Computed values

We ran SCAN on the hafnium titanium oxide Hf2TiO6 [P-3m1] and found that its calculated minimum direct energy gap is 2.365 eV.
We ran HSE06@PBE on ordered W0.75Mo0.25SSe [Cm] and found that its calculated minimum direct energy gap is 1.793 eV.